DFT results

Task: estimate the r²SCAN+rVV10 result for the etch step (*Si)3Si• + HBr(g) → (*Si)3SiBr + H(g) (the dangling bond taking Br from HBr) on Si(111) with one F on each top Si atom (lateral cell area of 1.15 nm²).
Answer: Si-Br separation at the saddle point (bond formed in the reaction) 2.31 Å, bromine-hydrogen distance in the transition-state geometry, for the bond that breaks 1.97 Å and lower bound on ν‡, the imaginary frequency at the saddle point 327 cm^-1